DFT results

r2SCAN run on CsBrF [P4/mmm] finished: transparency bandwidth above the lowest plasmon energy = 4.43 eV, width of the spectral range with hyperbolic behavior = 3.30 eV, chroma = 1, L* colour parameter = 66, a* (redness/greenness) = 0.00, b* (yellowness/blueness) = 1
r²SCAN+rVV10 run on WOBr₂ [C2/m, No. 12] finished: transparency bandwidth above the lowest plasmon energy = 0.64 eV, width of the spectral range with hyperbolic behavior = 2.04 eV, chroma = 27, L* colour parameter = 63, a* (redness/greenness) = 4, b* (yellowness/blueness) = 27
r²SCAN+rVV10 run on Hg₄TaCl₆ [C2/m, No. 12] finished: transparency bandwidth above the lowest plasmon energy = 0.00 eV, width of the spectral range with hyperbolic behavior = 2.08 eV, chroma = 39, L* colour parameter = 73, a* (redness/greenness) = 1, b* (yellowness/blueness) = 39
r²SCAN+rVV10 run on K₃Cu₄S₄ [C2/m, No. 12] finished: transparency bandwidth above the lowest plasmon energy = 0.04 eV, width of the spectral range with hyperbolic behavior = 1.20 eV, chroma = 3, L* colour parameter = 48, a* (redness/greenness) = -3, b* (yellowness/blueness) = -1